Computed values

crystal  space group  system  theory  remark  result
Si-terminated C54-TiSi2(111) with one outermost-layer Si atom replaced by Sb  -  a < b < c setting  RPBE on rescaled rev-vdW-DF2 geometries  the same calculation in rev-vdW-DF2 missed its lab check on pure metals; the clean surface is partly reconstructed  ΔE_sub (Sb from SbH3(g) − 3/2 H2(g), Si to Si(s)) -1.50 eV; segregation energy ΔE_seg referenced to a like site 4.4 Å beneath the surface (negative values favour this site) -1.75 eV
bixbyite diindium trioxide  -  substitutional Ca on the In site, charge +1, spin 1, on the In site with 6 O at a mean 2.18 Å, about Ci symmetry, nucleus: O with 4 In at 2.14 to 2.32 Å, 2.68 Å from the atom with the most spin, mean of 2 alike  r2SCAN on HSE06 geometries  a lower, rearranged state exists  ¹⁷O NQCC -2.08 MHz; spin density integrated over the atom's Voronoi cell 0.157 electrons
amorphous InGaZnO4 of low density (4.75 g/cm³)  -  O atom (neighbours In at 2.11 Å (which has 5 O), In at 2.14 Å (6 O), In at 2.17 Å (5 O), In at 2.23 Å (5 O)), defect-free, quenched sample 3, rearranged to a lower form, 1 eV broadening, energy scale calibrated to ZnO's measured peak  r2SCAN with a full core hole  not checked against measurements; a learned potential made the glass  O K-edge absorption intensity at the top of peak 1 of 2 (as a cross section) 0.91 Mb; σ_abs at O K-edge peak 2 of 2 0.88 Mb
acetylacetone (enol) adsorbed on α-quartz SiO2(0001) with 9.7 geminal silanols per nm²  -  coverage 0.70 per nm², intact  HSE06-D3//r2SCAN+rVV10  the same calculation in r2SCAN+rVV10 missed its lab check  adsorption energy (negative if bound) -0.65 eV
α-gallium mononitride  -  Ta in an interstitial position  DD-RSH-CAM  a lower state may be missing; a further charge may be stable; this method missed its lab check  most positive stable charge 5 e; lowest thermodynamically stable charge state 0.00 e
homogeneous gas reaction in which MoO2Br2 and SiH2Cl2 swap ligands to yield MoH(O)2Br and SiHBrCl2  -  -  ωB97X-D3(BJ)  -  molar activation entropy from infinitely separated reactants along the singlet reaction path at 1 bar and 298 K -173.6 J/(mol K); change in zero-point energy on going from the free reactants to the singlet transition state 3.4 kJ mol⁻¹
non-crystalline Si3N4 with 4.3 surface NH2 and 4.3 surface NH per square nanometer  -  reaction N-H* + MoCl5 → N-MoCl4* + HCl at a full inhibitor layer of butylamine (bound by BuNH2 → C4H11N*; 1.7 per nm²), 1.16 nm² periodic slab, gas held at 10 Pa  transition-state theory on rev-vdW-DF2//r2SCAN+rVV10  not checked against measurements; an unconfirmed saddle; its edge-sharing tetrahedra may be unusually reactive; one patch of a glass that a learned potential made; the slab has a lower form; with estimated vibrations  Arrhenius parameter E_a for the rate constant from the adsorbed state at 400 °C 0.40 eV; log10 k_fwd (k_fwd in s⁻¹, adsorbed reactant) at 400 °C 10.2; log k_b (base 10, backward reaction, s⁻¹) at 400 °C 11.8; log10 of the reactive sticking coefficient at 400 °C 0.0
perovskite polymorph of CaTiO3  -  epitaxial (001) film, misfit strain -1%, Pm symmetry  r2SCAN+rVV10  not checked against measurements  elastic strain energy relative to the stress-free state 12.2 meV per formula unit; average in-plane stress (tensile positive) -3.7 GPa
Sn in place of one Nb atom 2.2 Å below the Nb(110) surface  -  -  rev-vdW-DF2  this method missed its lab check on pure metals  E_sub (Sn replacing Nb, solid α-Sn and solid Nb references) -0.19 eV; segregation energy ΔE_seg referenced to a like site 4.6 Å beneath the surface (negative values favour this site) 0.49 eV
otherwise hydrogen-covered silicon (001)-(2×1) surface with SB steps in the rebonded configuration  -  reaction Si(SiH3)4(g) → Si(SiH3)3* + SiH3* (dissociative adsorption) at two neighbouring rebonded atoms at a step's foot (bare Si and bare Si), lateral cell area of 4.73 nm²  r2SCAN+rVV10  -  Si-Si distance at the transition state (a bond that the reaction forms, shorter of two) 2.53 Å; Si-Si distance at the transition state (a bond that the reaction forms, longer of two) 3.00 Å; d(Si–Si) at the TS (bond cleaved) 2.45 Å; ν_i(TS), lower bound 328 cm^-1
the reaction CHNH* → HCN* + H* on Al/Ni-terminated NiAl(110)  -  -  rev-vdW-DF2  this method missed its lab check  reaction barrier measured from the adsorbed reactant 1.42 eV
amorphous InZnO_x (In/Zn = 1/2)  -  In atom (bonded to 6 O at 2.07 to 2.60 Å), defect-free quenched configuration #1  HSE06 on r2SCAN geometries  such values missed their lab check, which had only other elements; a learned potential made the glass  QCC C_Q for In-115 364 MHz
rock salt titanium(III) nitride  Fm-3m, #225  substitutional Au on the Ti site  r²SCAN  not checked against measurements  P_min, lowest principal value of the elastic dipole tensor P_ij (P > 0 for expansion) 14.3 eV; intermediate principal elastic dipole component (sign convention: positive = expansive) 14.3 eV; largest principal value of the elastic dipole tensor (positive for lattice expansion) 14.7 eV
gas-phase dissociative ionization e⁻ + RhCp(CO)(PMe3) → Rh(CO)(PMe3)⁺ + Cp + 2 e⁻  -  -  B2GP-PLYP-D3(BJ)//ωB97X-D3(BJ)  not checked against measurements  thermochemical threshold at 0 K 10.20 eV
the first transition state in the aqueous cleavage of the Si-O bond of Si(OH)3-OPO(OH)2 (a cluster model of phosphosilicate glass) by water (helped by H3PO4)  -  3 further explicit waters, etchant at 1 mol/L, associative path; at this point: Si-O forms  ωB97M-V/SMD//B3LYP-D4  -  Si-O Wiberg bond order (bond to the leaving group) 0.61; IAO atomic charge at the Si centre 1.91 e; leaving O atom charge (IAO) -0.97 e; Wiberg bond order (WBO) of the forming silicon–oxygen bond 0.24
GaS monolayer, free-standing, with one top-side S point vacancy and one Sc atom  -  -  HSE06+rVV10 on r2SCAN+rVV10 geometries  not checked against measurements; leaving the opening costs more  barrier to cross the sheet from its most stable binding site 2.66 eV